Task: estimate the r2SCAN meta-GGA result for Pt2Ag5Au5 (space group Pmmm) (-2% uniaxial strain along [010]).
Answer: longest Au–neighbour distance in the first coordination sphere 2.925 angstrom and strain averaged over the two transverse directions 0.860 %

Q: What does HSE06 hybrid DFT give for Al$_3$AuO$_6$ (space group P$\bar{1}$) (at 6 GPa)?
A: The longest Au–neighbour distance in the first coordination sphere is 1.967 angstrom and the change in cell volume is -2.900 %.

Q: What does r2SCAN+D3(BJ) give for SnAu2H8 (space group P-1) (-0.8% uniaxial strain along [100])?
A: The longest Au–neighbour distance in the first coordination sphere is 2.008 angstrom and the strain averaged over the two transverse directions is 0.159 %.

Q: What does r2SCAN meta-GGA give for SrAuSn2 (space group Cmcm) (-2% uniaxial strain along [100])?
A: The longest Au–neighbour distance in the first coordination sphere is 2.830 angstrom and the strain averaged over the two transverse directions is 0.563 %.

Task: estimate the r2SCAN meta-GGA result for BaSrAu$_3$ (space group Amm2).
Answer: longest Au–neighbour distance in the first coordination sphere 3.471 angstrom

Task: estimate the HSE06 hybrid DFT result for RbZnAuTe$_2$ (space group Cmme) (-2.4% biaxial strain in the (010) plane).
Answer: longest Au–neighbour distance in the first coordination sphere 2.587 angstrom and out-of-plane strain normal to (010) 2.022 %

Q: What does r2SCAN meta-GGA give for NiPtAu2Ag4 (space group Pm) (+1.5% biaxial strain in the (001) plane)?
A: The longest Au–neighbour distance in the first coordination sphere is 2.942 angstrom and the out-of-plane strain normal to (001) is -1.417 %.